Relaxed structures from a DFT study of an Al vacancy near the interface of SiO2 on the polar faces of Al0.25Ga0.75N

They can include metastable forms and reference structures, such as a clean host or a free molecule. Learned potentials proposed many of the starting structures, and made any amorphous part.

A periodic cell (Al39Ga118H12N150O146Si66, net moment 1 μB), relaxed in HSE06:
531
Lattice="11.0371 11.4701 0 -11.9201 11.4701 0 0.8757 -0.6175 24.9292" pbc="T T T"
N 2.303 8.837 0.445
N -2.988 7.176 0.484
N -9.177 8.835 0.45
N -3.424 18.646 0.489
N -6.856 11.059 0.593
N 4.627 11.067 0.581
N -2.08 4.153 0.681
N 3.295 5.718 0.723
N 0.161 6.445 0.709
N -6.058 7.929 0.691
N 5.43 7.933 0.678
N -2.517 15.625 0.688
N -5.677 16.359 0.743
N 5.798 16.362 0.746
N 2.853 17.184 0.724
N -0.28 17.913 0.711
N 1.034 3.386 0.838
N -0.73 9.566 0.829
N -3.698 10.32 0.849
N 7.786 10.32 0.849
N -1.163 21.031 0.847
N -1.107 1.132 0.93
N -10.037 11.88 0.871
N 1.441 11.894 0.865
N -1.549 12.604 0.93
N -4.697 13.373 0.874
N 6.782 13.374 0.869
N -7.782 14.159 0.95
N 0.592 14.865 0.852
N 3.693 14.165 0.954
Ga -3.451 5.406 1.247
Ga 1.921 7.035 1.249
Ga -1.194 7.718 1.214
Ga -7.386 9.296 1.218
Ga 4.106 9.303 1.194
Al 1.044 10.075 1.25
Ga -3.889 16.876 1.25
Ga -1.624 19.181 1.234
Ga -0.327 4.688 1.32
Ga -4.263 8.511 1.305
Ga 7.225 8.51 1.304
Al -10.424 10.061 1.281
Ga 6.355 11.554 1.346
Ga -8.174 12.313 1.315
Ga 3.305 12.319 1.309
Ga -0.766 16.168 1.341
Ga 1.48 18.501 1.27
Ga -2.467 2.389 1.404
Ga 2.787 3.962 1.407
Al 5.029 6.175 1.36
Al -1.996 10.857 1.433
Al 9.49 10.853 1.436
Ga -5.129 11.553 1.353
Ga -2.909 13.863 1.408
Ga 2.346 15.442 1.428
Al 4.577 17.641 1.377
Al 0.592 1.649 1.456
Al 0.149 13.128 1.456
Ga -6.011 14.64 1.502
Ga 5.467 14.64 1.501
N -3.444 5.45 3.237
N -1.215 7.73 3.189
N -7.374 9.227 3.219
N 4.121 9.232 3.189
N 1.091 9.995 3.166
N -3.884 16.922 3.238
N -1.645 19.191 3.212
N 0.662 21.452 3.199
N 0.628 1.643 3.318
N 2.803 3.996 3.341
N -0.311 4.682 3.263
N 5.013 6.226 3.258
N 1.968 7.022 3.271
N -4.324 8.486 3.252
N 7.164 8.485 3.253
N -2.038 10.798 3.305
N 9.447 10.794 3.308
N -5.148 11.561 3.302
N 6.337 11.56 3.295
N -8.193 12.325 3.285
N 3.286 12.325 3.282
N 0.182 13.119 3.318
N -2.948 13.878 3.349
N 8.533 13.873 3.345
N -0.751 16.163 3.285
N 4.564 17.688 3.276
N 1.531 18.483 3.255
N -6.013 14.68 3.413
N 5.468 14.676 3.411
N 2.366 15.468 3.36
Al 3.266 5.752 3.848
Ga 0.154 6.484 3.811
Al 2.389 8.787 3.805
Ga -0.7 9.504 3.843
Ga 1.029 3.436 3.934
Ga -2.09 4.207 3.915
Ga -2.973 7.224 3.885
Al -6.059 7.988 3.862
Al 5.429 7.992 3.853
Ga -3.822 10.275 3.911
Ga 7.663 10.275 3.91
Ga -6.906 11.019 3.916
Ga 4.58 11.025 3.907
Ga -9.969 11.795 3.873
Ga 1.506 11.804 3.863
Ga -1.598 12.597 3.924
Ga 9.883 12.593 3.924
Ga -7.799 14.124 3.94
Ga 3.681 14.126 3.944
Ga 0.588 14.91 3.943
Ga -2.528 15.681 3.923
Al -5.597 16.449 3.916
Al 5.877 16.446 3.918
Al 2.82 17.22 3.908
Ga -0.276 17.953 3.874
Ga -3.403 18.692 3.891
Al 1.942 20.228 3.881
Ga -1.136 20.97 3.859
Ga -4.712 13.345 3.967
Ga 6.769 13.344 3.963
N 3.438 5.573 5.737
N -0.123 6.362 5.743
N 2.488 9.048 5.7
N -2.986 7.249 5.837
N -6.072 8.025 5.772
N 5.428 8.028 5.769
N -0.71 9.515 5.794
N -9.98 11.805 5.817
N 1.494 11.829 5.81
N -5.577 16.441 5.811
N 5.879 16.442 5.812
N 2.791 17.225 5.809
N -0.254 17.922 5.846
N -3.391 18.715 5.844
N 1.961 20.207 5.807
N -1.143 20.981 5.806
N 0.993 3.433 5.866
N -2.06 4.196 5.861
N -3.859 10.309 5.867
N 7.628 10.311 5.868
N -6.879 11.003 5.88
N 4.617 11.03 5.872
N -1.602 12.585 5.858
N 9.878 12.58 5.858
N -4.729 13.309 5.901
N 6.748 13.311 5.896
N -7.801 14.104 5.878
N 3.672 14.121 5.882
N 0.555 14.919 5.872
N -2.473 15.683 5.868
Al -7.34 9.251 6.447
Ga -2.057 10.79 6.444
Ga 9.436 10.778 6.446
Al 1.487 18.451 6.418
Ga 0.616 1.605 6.471
Ga 2.765 3.905 6.481
Al -0.326 4.618 6.476
Ga -3.407 5.461 6.515
Ga 5.076 6.269 6.537
Ga -1.233 7.786 6.476
Ga -4.324 8.513 6.496
Ga 7.195 8.511 6.498
Al 4.22 9.284 6.47
Ga 1.011 10.073 6.469
Al -5.157 11.557 6.481
Al 6.338 11.566 6.483
Ga -8.219 12.297 6.478
Ga 3.259 12.315 6.476
Ga 0.169 13.106 6.469
Ga -2.939 13.869 6.455
Ga 8.531 13.852 6.457
Ga -6.021 14.656 6.488
Ga 5.454 14.658 6.486
Ga 2.34 15.43 6.453
Al -0.734 16.169 6.451
Ga -3.824 16.932 6.519
Ga 4.567 17.717 6.498
Ga -1.611 19.214 6.457
Ga 0.615 21.498 6.452
N -0.304 4.64 8.334
N -0.734 16.136 8.332
N 1.489 18.429 8.32
N 0.65 1.572 8.41
N 2.814 3.888 8.389
N -1.217 7.774 8.398
N -7.301 9.227 8.359
N 4.2 9.233 8.354
N 1.058 10.096 8.405
N -2.039 10.763 8.377
N 9.441 10.765 8.379
N -5.16 11.575 8.375
N 6.322 11.576 8.376
N -8.245 12.344 8.429
N 3.231 12.35 8.428
N 0.207 13.048 8.408
N 8.534 13.847 8.372
N -2.941 13.852 8.371
N -6.052 14.696 8.439
N 5.424 14.695 8.438
N 2.37 15.386 8.386
N -1.641 19.24 8.402
N 0.625 21.56 8.414
N -3.445 5.44 8.463
N 5.089 6.244 8.496
N -4.35 8.481 8.456
N 7.139 8.48 8.458
N -3.875 16.911 8.467
N 4.619 17.713 8.49
N 1.933 6.931 8.768
Ga 0.081 6.442 8.936
Ga 2.395 8.774 8.896
Al -7.795 14.13 8.947
Al 3.676 14.143 8.938
Ga -0.322 17.931 8.934
Ga 1.94 20.228 8.91
Ga -2.072 4.156 9.028
Ga 3.32 5.636 9.038
Ga -3.82 10.28 9
Ga 7.662 10.281 9.003
Ga -6.915 11.034 9.024
Ga 4.567 11.042 9.032
Al -9.964 11.835 9.043
Al 1.513 11.839 9.044
Ga -1.611 12.567 8.969
Ga 9.869 12.568 8.973
Ga -4.71 13.376 9.021
Ga 6.766 13.377 9.025
Ga 0.592 14.859 9.034
Ga -2.498 15.631 9.018
Ga 2.836 17.152 9.027
Ga 1.034 3.384 9.051
Ga -2.975 7.236 9.112
Al -6.059 8.004 9.149
Ga -0.703 9.531 9.085
Al -5.585 16.415 9.148
Al 5.877 16.418 9.136
Ga -3.402 18.708 9.106
Ga -1.143 21.006 9.073
Al 5.429 8.006 9.168
Al 1.886 6.958 10.809
N 2.378 8.752 10.842
N -7.829 14.186 10.778
N 3.645 14.19 10.774
N 1.916 20.156 10.844
N -2.05 4.1 10.931
N 0.1 6.48 10.873
N -3.786 10.289 10.915
N 7.698 10.29 10.916
N -1.622 12.582 10.869
N 9.861 12.584 10.873
N -2.484 15.572 10.927
N -0.286 17.956 10.855
N 0.991 3.311 10.982
N 3.235 5.692 11.027
N -2.958 7.238 11.043
N -6.949 11.017 11.011
N 4.54 11.026 11.012
N -9.93 11.854 10.991
N 1.543 11.862 10.99
N -4.665 13.381 10.966
N 6.816 13.383 10.969
N 0.549 14.779 10.976
N 2.76 17.19 11.008
N -3.383 18.71 11.043
N -6.141 8.076 11.136
N 5.347 8.079 11.145
N -0.654 9.576 11.072
N -5.598 16.398 11.103
N 5.869 16.397 11.094
N -1.094 21.047 11.068
Al 1.433 18.421 11.166
Ga -0.278 4.688 11.53
Ga -2.045 10.825 11.538
Ga 9.435 10.831 11.541
Ga -5.127 11.58 11.515
Ga 6.355 11.582 11.518
Ga -8.122 12.466 11.487
Ga 3.354 12.46 11.48
Al 0.104 13.008 11.549
Al -2.898 13.835 11.544
Ga -0.722 16.142 11.52
Al 0.552 1.546 11.552
Ga -10.305 10.048 11.556
Ga 1.178 10.042 11.551
Al 8.584 13.838 11.55
Ga -6.1 14.55 11.579
Ga 5.38 14.548 11.576
Ga 2.307 15.357 11.643
Ga 2.749 3.906 11.665
Ga -3.318 5.403 11.665
Ga -4.262 8.537 11.68
Ga 7.215 8.538 11.684
Al -7.539 9.329 11.652
Al 3.935 9.336 11.673
Ga -3.76 16.874 11.665
Ga -1.588 19.206 11.733
Ga 4.952 6.211 11.813
Ga -1.139 7.718 11.751
Ga 4.531 17.684 11.793
O -6.835 13.47 13.04
O 4.647 13.473 13.035
O -8.788 9.71 13.106
O 2.736 9.733 13.137
O 0.243 0.945 13.164
H 2.78 3.691 13.179
O -0.212 12.418 13.162
O -2.608 13.603 13.235
O 8.881 13.601 13.239
H 2.36 15.251 13.166
O -0.114 5.084 13.281
H -1.019 7.877 13.274
O -4.986 11.403 13.284
O 6.505 11.4 13.285
O -0.536 16.624 13.253
H -1.372 19.321 13.25
O -2.801 5.243 13.385
O -3.967 8.921 13.446
O 7.54 8.921 13.446
O -3.219 16.725 13.378
O 4.999 6.074 13.644
O 4.53 17.53 13.621
O -2.401 11.041 13.717
O 9.095 11.041 13.709
Si -1.625 12.551 13.942
Si 9.868 12.552 13.944
Si -3.985 10.411 14.029
Si 7.512 10.413 14.028
Si -1.413 5.212 14.197
Si -1.833 16.71 14.189
Si 4.776 13.744 14.646
O 3.286 7.697 14.718
Si -8.476 9.274 14.691
Si 3.032 9.276 14.71
Si -6.714 13.746 14.651
O 2.834 19.166 14.675
O -5.546 14.891 14.798
O 5.947 14.885 14.795
O -7.101 10.058 14.931
Si 4.152 6.354 14.983
O 4.42 10.034 14.963
Si 3.702 17.822 14.97
O -1.342 3.989 15.249
O 3.018 5.212 15.235
O -1.393 6.531 15.177
O -8.19 14.166 15.162
O 3.301 14.177 15.15
O -1.742 15.472 15.217
O 2.565 16.687 15.237
O -1.83 18.019 15.179
O -0.837 1.451 15.478
O -1.288 12.926 15.474
O -4.558 10.475 15.552
O 6.955 10.491 15.555
O -6.298 12.489 15.563
O 5.186 12.487 15.558
O 1.153 3.237 15.692
O 0.726 14.69 15.68
Si 2.69 3.742 15.821
O -9.613 9.55 15.809
O 1.893 9.57 15.826
Si 2.256 15.208 15.819
O -3.725 5.572 15.919
Si -6.1 10.921 15.857
Si 5.41 10.924 15.867
O -4.163 17.046 15.91
Si -0.41 2.943 16.012
Si -0.841 14.414 16
Si -4.793 15.534 16.088
Si 6.687 15.528 16.093
O -6.423 6.556 16.335
Si -2.527 6.651 16.299
Si -2.972 18.127 16.298
O 5.062 6.546 16.354
O -2.833 8.248 16.534
O 8.635 8.252 16.541
O -0.555 9.649 16.652
O -3.766 14.471 16.739
O -1.013 21.124 16.663
O 7.694 14.46 16.766
Si 0.974 9.398 17.162
O -5.97 15.718 17.189
O 5.492 15.723 17.174
Si 0.518 20.864 17.16
O 2.973 3.791 17.391
Si -2 9.38 17.357
Si 9.463 9.382 17.37
O -6.568 10.575 17.355
O 4.957 10.591 17.373
O 2.534 15.255 17.388
O -0.848 3.031 17.582
O -2.869 10.725 17.636
O -1.281 14.512 17.567
Si 5.599 5.745 17.687
O 8.595 10.726 17.664
Si 5.153 17.223 17.672
O -2.008 6.166 17.755
O -2.448 17.637 17.751
O 1.085 7.942 17.916
O 0.634 19.409 17.914
Si -2.399 2.951 18.092
Si -2.833 14.424 18.073
O -10.046 10.537 18.229
O 1.429 10.541 18.24
O -4.557 6.265 18.505
O 6.928 6.263 18.515
O 4.394 5.623 18.746
Si 2.688 16.079 18.743
O 3.945 17.105 18.728
Si 3.13 4.607 18.75
Si -3.046 5.766 18.931
O -1.589 8.91 18.855
Si -6.535 11.013 18.908
Si 4.952 11.025 18.925
O -3.024 13.046 18.87
O 8.456 13.048 18.9
Si -3.48 17.232 18.931
O -2.044 20.372 18.864
O 1.83 5.543 18.977
Si -3.441 11.5 18.962
Si 8.038 11.504 18.995
O 1.385 17.011 18.965
O -2.883 4.155 19.079
O -7.426 12.357 19.116
O 4.053 12.365 19.116
O -3.318 15.62 19.068
O -5.012 11.403 19.184
O 6.469 11.415 19.237
Si 1.387 7.068 19.273
Si 0.945 18.535 19.27
O 3.383 3.424 19.809
O -7.019 9.728 19.791
O 4.453 9.735 19.794
Si -10.229 11.09 19.754
Si 1.246 11.098 19.762
O 2.946 14.902 19.807
O 2.107 1.166 19.965
O 2.612 7.81 20.016
O 1.667 12.643 19.971
O 2.175 19.276 20.006
Si -8.333 13.319 20.072
Si 3.147 13.326 20.074
Si -1.516 9.84 20.187
Si 9.965 9.832 20.195
O -0.283 10.871 20.192
O 11.201 10.858 20.184
O -2.569 6.49 20.289
O 0.104 6.892 20.271
O -2.812 10.78 20.271
O 8.675 10.777 20.297
O -2.999 17.948 20.292
O -0.332 18.357 20.273
Si -8.202 9.099 20.71
Si 3.272 9.107 20.712
O -9.328 10.253 20.798
O 2.145 10.26 20.808
Si -1.289 7.126 21.051
Si -1.723 18.588 21.055
O -1.43 8.716 21.324
O -1.862 20.178 21.331
O -7.577 13.36 21.496
O 3.907 13.37 21.495
O -6.126 11.218 22.098
O 5.354 11.227 22.094
O -7.837 8.655 22.236
O 3.641 8.665 22.239
O -1.379 6.465 22.562
Si -6.674 12.632 22.592
Si 4.808 12.64 22.591
O -1.812 17.931 22.567
O 5.362 4.203 23.233
O -5.332 8.637 23.173
O 6.151 8.641 23.161
O 4.918 15.675 23.231
O 0.003 4.286 23.294
O 2.765 4.711 23.348
O 1.564 7.315 23.253
O -0.436 15.752 23.294
O 1.125 18.78 23.255
O -1.263 1.921 23.379
O -2.695 4.103 23.384
O -4.08 6.258 23.399
O -5.485 13.416 23.371
O -1.712 13.391 23.385
O 5.997 13.419 23.373
O -3.133 15.575 23.39
O 2.321 16.172 23.352
O -4.513 17.727 23.392
O 1.554 0.871 23.513
O 4.687 6.617 23.546
Si 2.708 8.381 23.549
Ga -5.457 10.375 23.532
Ga 6.031 10.38 23.521
O 1.107 12.344 23.504
O -2.749 8.332 23.573
O 8.734 8.328 23.577
O -1.143 10.349 23.635
O 10.345 10.344 23.637
O -3.715 10.908 23.585
O 7.774 10.906 23.582
O 4.237 18.085 23.552
Si 2.269 19.846 23.552
Ga 1.2 5.574 23.676
Si -2.524 6.747 23.673
O -9.456 9.86 23.681
O 2.02 9.865 23.693
O -7.789 12.127 23.735
O 3.689 12.134 23.73
Ga -4.894 15.186 23.721
Ga 6.58 15.193 23.723
Ga 0.76 17.041 23.685
Si -2.957 18.213 23.677
Si -1.267 3.463 23.794
Si 4.215 5.085 23.846
Si -5.327 7.236 23.845
Si 6.162 7.239 23.832
Si -1.705 14.934 23.8
Ga -0.193 0.59 23.878
Ga -0.638 12.063 23.878
Si 3.769 16.55 23.852
Si -2.614 9.856 24.01
Si 8.873 9.852 24.01
Si -9.194 11.411 24.041
Si 2.283 11.423 24.037
H 1.936 2.738 24.744
H 0.079 9.054 24.741
H -3.858 12.724 24.779
H 7.619 12.728 24.775
H 1.497 14.232 24.758
H -0.341 20.512 24.758
H -6.803 13.571 24.867
H 4.663 13.585 24.87
